First-principles data

Compound & Space group & Case & Theory & Result \\
\hline
MgAgNiAl & F-43m & - & r2SCAN & volume per atom 14.7 Å3/atom \\
Ba3V2O8 & R-3m & -1% biaxial strain in the (0001) plane & r2SCAN & out-of-plane strain ε_⊥ for the (0001) orientation 0.698 % \\